First-principles data

| Crystal | Space group | Case | Theory | Remark | Result |
|---|---|---|---|---|---|
| monoclinic HfO2 | P21/c | In on Hf's site next to Nb on Hf's site, charge +1, spin 1/2, about C1 symmetry, nucleus: Hf with 7 O at 2.04 to 2.23 Å, 2.23 Å from the atom with the most spin | PBEsol on HSE06 geometries | - | spin density integrated over the atom's Voronoi cell -0.009 electrons |
| cubic diamond (C) | - | substitutional palladium (Pd(C)), charge -2, spin 1, about C3v symmetry, nucleus: C with 3 C at 1.47 to 1.49 Å and 1 Pd at 1.88 Å, 1.88 Å from the atom with the most spin, mean of 3 alike | r2SCAN on HSE06 geometries | - | spin density integrated over the atom's Voronoi cell 0.260 electrons |
| wurtzite GaN | - | complex of iron replacing gallium and fluorine replacing nitrogen (Fe(Ga)–F(N)), charge +2, spin 5/2, about Cs symmetry, nucleus: Fe with 3 N at 1.91 to 1.92 Å and 1 F at 2.10 Å, part of the defect and with the most spin | DD-PBE0 on HSE06 geometries | - | spin density integrated over the atom's Voronoi cell 4.073 electrons |
| 4H-SiC | P63mc | Sc on Si's site next to interstitial O, 4H polytype, charge +1, spin 1, on the quasi-cubic site of Si, about C1 symmetry, nucleus: C with 1 O at 1.37 Å, 2 Si at 1.83 Å and 1 Sc at 2.48 Å, with the most spin | r2SCAN on HSE06 geometries | the ground state is unsure | spin density integrated over the atom's Voronoi cell 0.610 electrons |
| beta-Ga2O3 | C2/m | Sn on Ga's site next to Zn on Ga's site, charge +1, spin 1/2, on the Ga site with 4 O at a mean 1.84 Å and the Ga site with 6 O at a mean 2.00 Å, about Cs symmetry, nucleus: Sn with 6 O at 2.01 to 2.10 Å, part of the defect, 3.73 Å from the atom with the most spin | r2SCAN on HSE06 geometries | - | spin density integrated over the atom's Voronoi cell 0.000 electrons |
| monoclinic ZrO₂ | P2₁/c | complex of interstitial oxygen and hafnium replacing zirconium (Oᵢ–Hf(Zr)), charge +1, spin 1/2, about C1 symmetry, nucleus: Zr with 8 O at 2.10 to 2.30 Å, 2.19 Å from the atom with the most spin | PBEsol on HSE06 geometries | this charge is never the stable one | spin density integrated over the atom's Voronoi cell -0.010 electrons |
| alpha-quartz SiO2 | P3221 | Ga on Si's site next to interstitial Cu, charge +1, spin 1/2, about C1 symmetry, nucleus: Ga with 4 O at 1.74 to 1.91 Å, part of the defect, 2.8 Å from the atom with the most spin | r2SCAN on HSE06 geometries | - | spin density integrated over the atom's Voronoi cell -0.001 electrons |
| wurtzite AlN | P6₃mc | complex of an aluminum vacancy defect and zirconium replacing aluminum (Vac(Al)–Zr(Al)), charge -1, spin 1/2, about C1 symmetry, nucleus: Al with 4 N at 1.87 to 1.90 Å, 1.87 Å from the atom with the most spin | r2SCAN on HSE06 geometries | - | spin density integrated over the atom's Voronoi cell -0.003 electrons |
| beta-Si₃N₄ | - | complex of an oxygen interstitial and magnesium replacing silicon (Oᵢ–Mg(Si)), charge -1, spin 1/2, about Cs symmetry, nucleus: Si with 4 N at 1.72 to 1.75 Å, 2.76 Å from the atom with the most spin | DD-PBE0 on HSE06 geometries | - | spin density integrated over the atom's Voronoi cell 0.000 electrons |
| HfZrO4 | Pc | Ga on Hf's site next to W on Hf's site, polar orthorhombic phase, Hf and Zr in alternate (001) planes, charge -1, spin 1, about C1 symmetry, nucleus: Zr with 7 O at 2.02 to 2.31 Å, 3.41 Å from the atom with the most spin | r2SCAN on HSE06 geometries | - | spin density integrated over the atom's Voronoi cell 0.007 electrons |
| zincblende GaAs | F4̄3m | complex of antisite gallium on the arsenic sublattice and boron replacing gallium (Ga(As)–B(Ga)), charge -1, spin 1/2, about Cs symmetry, nucleus: As with 4 Ga at 2.45 to 2.46 Å, 4.1 Å from the atom with the most spin, mean of 2 alike | r2SCAN on HSE06 geometries | - | spin density integrated over the atom's Voronoi cell 0.018 electrons |
| cubic GaP | - | complex of a hydrogen interstitial and zinc replacing gallium (Hᵢ–Zn(Ga)), charge -1, spin 1/2, about Cs symmetry, nucleus: P with 4 Ga at 2.36 to 2.38 Å, 2.38 Å from the atom with the most spin, mean of 2 alike | HSE06 | this charge is never the stable one | spin density integrated over the atom's Voronoi cell 0.036 electrons; integrated s spin density inside the atomic PAW sphere 0.004 electrons; p contribution to the site's PAW-sphere spin magnetisation 0.013 electrons; d-orbital spin population in the atom's PAW sphere 0.002 electrons |
| hafnon (HfSiO₄) | - | complex of titanium replacing hafnium and antisite silicon on the hafnium sublattice (Ti(Hf)–Si(Hf)), charge +1, spin 1/2, about C1 symmetry, nucleus: O with 1 Si at 1.64 Å and 2 Hf at 2.14 to 2.24 Å, 2.54 Å from the atom with the most spin | r2SCAN on HSE06 geometries | - | spin density integrated over the atom's Voronoi cell 0.103 electrons |
| α-Al₂O₃ | R3̄c | rhodium interstitial (Rhᵢ), charge +1, spin 1, about S6 symmetry, nucleus: Rh with 6 O at 2.15 Å and 2 Al at 2.24 Å, part of the defect and with the most spin | HSE06 | - | spin density integrated over the atom's Voronoi cell 1.511 electrons; integrated s spin density inside the atomic PAW sphere -0.001 electrons; p contribution to the site's PAW-sphere spin magnetisation -0.006 electrons; d-orbital spin population in the atom's PAW sphere 1.527 electrons |
| antiferrodistortive SrTiO₃ | - | gold replacing titanium (Au(Ti)), charge -2, spin 1/2, about C1 symmetry, nucleus: Ti with 6 O at 1.84 to 2.09 Å, 3.92 Å from the atom with the most spin | PBEsol on HSE06 geometries | this charge is never the stable one; some of the distortion may be the host's own | spin density integrated over the atom's Voronoi cell 0.025 electrons |
| zincblende InP | - | complex of antisite phosphorus on the indium sublattice and carbon replacing phosphorus (P(In)–C(P)), charge 0, spin 1/2, about Cs symmetry, nucleus: P with 1 P at 2.37 Å and 3 In at 2.60 to 2.67 Å, 3.8 Å from the atom with the most spin, mean of 2 alike | PBEsol on HSE06 geometries | - | spin density integrated over the atom's Voronoi cell 0.076 electrons |
| c-Si | - | complex of interstitial silicon and substitutional bismuth (Siᵢ–Bi(Si)), charge 0, spin 1/2, about Cs symmetry, nucleus: Si with 4 Si at 2.32 to 2.37 Å, 5.11 Å from the atom with the most spin, mean of 2 alike | DD-PBE0 on HSE06 geometries | - | spin density integrated over the atom's Voronoi cell 0.025 electrons |
| rutile TiO₂ | P4₂/mnm | complex of fluorine replacing oxygen and aluminum replacing titanium (F(O)–Al(Ti)), charge +1, spin 1/2, about C1 symmetry, nucleus: F with 1 Al at 1.92 Å and 2 Ti at 2.16 to 2.21 Å, part of the defect, 2.78 Å from the atom with the most spin | r2SCAN on HSE06 geometries | - | spin density integrated over the atom's Voronoi cell -0.001 electrons |
| diamond-cubic Ge | Fd3̄m | carbon–vacancy pair (Vac(Ge)–C(Ge)), at the measured lattice, charge -2, spin 1, about Cs symmetry, nucleus: Ge with 1 C at 1.99 Å and 3 Ge at 2.48 to 2.51 Å, 1.99 Å from the atom with the most spin, mean of 3 alike | HSE06 | - | spin density integrated over the atom's Voronoi cell -0.012 electrons; integrated s spin density inside the atomic PAW sphere -0.004 electrons; p contribution to the site's PAW-sphere spin magnetisation -0.019 electrons; d-orbital spin population in the atom's PAW sphere 0.010 electrons |
| MgO | Fm3̄m | manganese replacing magnesium (Mn(Mg)), charge 0, spin 5/2, about Oh symmetry, nucleus: Mn with 6 O at 2.16 Å, part of the defect and with the most spin | PBEsol on HSE06 geometries | - | spin density integrated over the atom's Voronoi cell 4.448 electrons |
| cubic Y₂O₃ | Ia3̄ | complex of an yttrium vacancy defect and nitrogen replacing oxygen (Vac(Y)–N(O)), charge +1, spin 1/2, on the Y site with 6 O at a mean 2.28 Å, about C1 symmetry, nucleus: Y with 6 O at 2.16 to 2.80 Å, 3.72 Å from the atom with the most spin | DD-PBE0 on HSE06 geometries | - | spin density integrated over the atom's Voronoi cell 0.002 electrons |
| alpha-quartz GeO2 | P3121 | P on Ge's site next to Y on Ge's site, charge +1, spin 1/2, about C1 symmetry, nucleus: P with 4 O at 1.49 to 1.56 Å, part of the defect, 3.65 Å from the atom with the most spin | PBEsol on HSE06 geometries | a lower, rearranged state exists | spin density integrated over the atom's Voronoi cell 0.000 electrons |
| hexagonal BN | - | complex of carbon replacing nitrogen and beryllium replacing boron (C(N)–Be(B)), at the measured lattice, charge +1, spin 1/2, about Cs symmetry, nucleus: C with 2 B at 1.53 Å and 1 Be at 1.75 Å, part of the defect, 2.59 Å from the atom with the most spin | r2SCAN on HSE06 geometries | - | spin density integrated over the atom's Voronoi cell -0.110 electrons |
| rutile SnO2 | P42/mnm | Cd on Sn's site, charge +1, spin 3/2, about C1 symmetry, nucleus: Sn with 6 O at 2.05 to 2.07 Å, 3.77 Å from the atom with the most spin, mean of 2 alike | HSE06 | - | spin density integrated over the atom's Voronoi cell -0.002 electrons; integrated s spin density inside the atomic PAW sphere -0.003 electrons; p contribution to the site's PAW-sphere spin magnetisation -0.002 electrons; d-orbital spin population in the atom's PAW sphere 0.004 electrons; f-electron spin density integrated over the atomic PAW sphere 0.001 electrons |